Calculations on hexagonal Mg$_3$Sc in P6$_3$/mmc with r2SCAN yield a cell volume per atom of 22.8 A^3/atom.

Calculations on In5P4Sb in I-4 with rMGGAC yield a computed band-gap energy of 1.54 eV.

With PBEsol, we obtain for tetragonal W$_4$GaGe in P4/mmm a DOS within ~0.2 eV of E$_F$ of 0.784 states/eV per atom, a ħω_p (directional average) of 5.026 eV, a Drude plasma frequency for light polarized in the basal plane of 4.555 eV, a Drude plasma energy ħω_p along the c axis of 5.856 eV, an orientation-averaged ρλ product of 9.756 10⁻¹⁶ Ω m² and an in-plane ρ$_0$ × λ (⊥ c) of 10.92 10⁻¹⁶ Ω m².

Calculations on triclinic ordered Cs$_{0.25}$K$_{0.75}$HO in P1 with r2SCAN yield an electron effective mass of 0.44 m0.

With PBEsol, we obtain for trigonal AlBNP in P3m1 (at 20 GPa) a computed band-gap energy of 0.70 eV.

With BEEF-vdW, we obtain for tetragonal ordered Hf$_{0.5}$Zr$_{0.5}$IrAs in P$\bar{4}$m2 a Voigt–Reuss–Hill shear modulus of 56.45 GPa, a VRH Young's modulus of 150.8 GPa, a stiffness matrix element C11 of 233.3 GPa, a stiffness matrix element C12 of 102.8 GPa, a stiffness matrix element C13 of 122.8 GPa and a stiffness matrix element C33 of 213.8 GPa.

With PBEsol, we obtain for GdIr2Ga2 in I4/mmm a cell volume per atom of 17.6 A^3/atom.

With SG4, we obtain for rhombohedral Y$_2$InC in R$\bar{3}$m a cell volume per atom of 22.1 A^3/atom.

With r2SCAN, we obtain for monoclinic Pd$_2$P$_4$SO$_{11}$ in P2 a directionally averaged hole effective mass (harmonic mean) of 6.204 m0 and a highest phonon frequency at q = 0 for the cell used in the calculation of 1194 1/cm.

Calculations on tetragonal Ti$_4$CuZn in P4/mmm with MACE-MPA-0 (machine-learned potential) yield a Voigt–Reuss–Hill shear modulus of 46.92 GPa, a VRH Young's modulus of 125.0 GPa, a stiffness matrix element C11 of 191.0 GPa, a stiffness matrix element C12 of 71.06 GPa, a stiffness matrix element C13 of 112.4 GPa and a stiffness matrix element C33 of 142.8 GPa.

Calculations on trigonal SnSi$_3$CGe$_3$ in P3m1 with HSE06 (remark: without LO-TO splitting) yield a top zone-centre optical mode of 722 1/cm.

With MACE-MPA-0 (machine-learned potential), we obtain for LaRh2Pt3 in Cmmm an enthalpy of formation of -0.62 eV/atom.